{"formula": "delta′-NbN", "sg": "P63/mmc", "xc": "GGA-PBE", "density of states within about 0.4 eV of the Fermi energy [states/eV per atom]": 0.316}
{"formula": "SnGe5N8", "sg": "F-43m, #216", "xc": "GGA-PBE", "formation energy [eV atom⁻¹]": 0.13}
{"formula": "Pb3HfNb2O9", "sg": "Cmmm, #65", "xc": "SCAN", "density of states within about 0.4 eV of the Fermi energy [states/eV per atom]": 0.315}
{"formula": "Al2CTe", "sg": "R3m, #160", "xc": "GGA-PBEsol", "modulus of rigidity (Hill average) [GPa]": 33.31, "modulus of elasticity (Hill average) [GPa]": 85.41, "C11 [GPa]": 134.3, "C12 [GPa]": 39.25, "C13 [GPa]": 30.85, "C33 [GPa]": 119.2}
{"formula": "Ca2HfNbO6", "sg": "P4/mmm, #123", "case": "on the lattice of Sr2HfNbO6", "xc": "LAK", "density of states within about 0.2 eV of the Fermi energy [states/eV per atom]": 0.251}
{"formula": "PbSiC2", "sg": "P63mc", "xc": "GGA-PBEsol", "atomic volume [A^3/atom]": 14.0}
{"formula": "Pb2SeSO6", "sg": "Pm, #6", "xc": "GGA-PBE", "directionally averaged hole effective mass (harmonic mean) [m_0]": 2.043}
{"formula": "4H-carborundum", "case": "+2.4% uniaxial strain along [1-100]", "xc": "GFN1-xTB (tight binding)", "strain energy per atom [meV/atom]": 6.986, "σ (uniaxial, tension positive) [GPa]": 8.243}
{"formula": "HfGe4SiN8", "sg": "C2/m", "case": "-0.75% uniaxial strain along [001]", "xc": "HSE06@PBE", "theoretical energy gap [eV]": 2.26}
{"formula": "Cd2AsPTe6", "sg": "Cm", "case": "+1.5% uniaxial strain along [010]", "xc": "LDA", "theoretical energy gap [eV]": 0.00}
{"formula": "MoGePt", "sg": "I4mm", "xc": "GGA-PBE", "formation energy [eV atom⁻¹]": -0.04}
{"formula": "ZrTi2V2N5", "sg": "Immm, #71", "case": "+1% biaxial strain in the (001) plane", "xc": "GFN1-xTB (tight binding)", "strain energy per atom [meV/atom]": 2.812, "mean in-plane stress (negative in compression) [GPa]": 4.392}
{"formula": "hcp cobalt metal", "case": "+1.6% biaxial strain in the (0001) plane", "measured": "unstrained Co (hcp, P63/mmc): a = 2.51, c = 4.09 Å (298 K); unstrained Co (α, hcp, P63/mmc): density = 8.9 g/cm³ (293 K)", "xc": "GGA-PBE", "unit-cell parameter a [Å]": 2.531, "lattice constant c [Å]": 3.997, "ρ [g/cc]": 8.824, "avg. NN distance r_NN [Å]": 2.476, "d_min(Co–first shell) [Å]": 2.476, "largest Co–ligand distance in the first coordination shell [Å]": 2.531}
{"formula": "HfSn2S4Se2", "case": "ultrathin sheet", "xc": "WC", "remark": "doubtful", "E_vac − E_VBM [eV]": 6.40}
{"formula": "ScAl3O6", "sg": "R3, #146", "case": "+3.6% uniaxial strain along [0001], other dimensions held", "xc": "rigid-ion Morse (force field)", "remark": "without LO-TO splitting", "highest-frequency Γ mode without LO–TO splitting [1/cm]": 833}
{"formula": "orthorhombic barium metagermanate", "xc": "rigid-ion Morse (force field)", "relative energy vs. the Pm-3m polymorph [meV/atom]": 118.4}
{"formula": "CdI2-type platinum(IV) selenide", "case": "at 1.5 GPa", "xc": "PBE+D3(BJ)", "remark": "without LO-TO splitting", "highest-frequency Γ mode without LO–TO splitting [1/cm]": 218}
{"formula": "HfZrGe2O8", "sg": "I-4m2, #119", "case": "-4.5% biaxial strain in the (001) plane", "xc": "SevenNet-l3i5 (machine-learned potential)", "atomic volume [A^3/atom]": 11.3}
{"formula": "FePtNi", "sg": "P3m1, #156", "xc": "LDA", "density of states within about 0.2 eV of the Fermi energy [states/eV per atom]": 0.911, "average v_F [10⁵ m/s]": 3.828, "near-E_F spin polarization [%]": -51.79, "max. atomic spin moment m_s [μB]": 2.677}
{"formula": "wurtzite zinc(II) oxide", "measured": "bulk modulus = 142.56 GPa (wurtzite, single crystal, 298 K, adiabatic, Hill average, ultrasonic pulse)", "xc": "GGA-PBEsol", "B_0 [GPa]": 147}
{"formula": "ilmenite LN", "xc": "vdW-DF-cx", "directionally averaged hole effective mass (harmonic mean) [m_0]": 1.769}
{"formula": "Mn2TeSe", "sg": "P3m1, #156", "xc": "GGA-PBE", "max. atomic spin moment m_s [μB]": 4.248}
{"formula": "TiTaNbC3", "sg": "I4mm, #107", "case": "+0.8% biaxial strain in the (001) plane", "xc": "CHGNet 0.3.0 (machine-learned potential)", "strain energy per atom [meV/atom]": 1.777, "mean in-plane stress (negative in compression) [GPa]": 3.322}
{"formula": "Ga5AlN6", "sg": "Cm", "case": "at 2.5 GPa", "xc": "HSE06@PBE", "theoretical energy gap [eV]": 3.41}